r2SCAN gives a neutral Ge-on-Sn antisite in Ge2SnYb2 in P4/mbm (30-atom simulation cell, with respect to the elemental phases) a defect formation energy of 0.3 eV.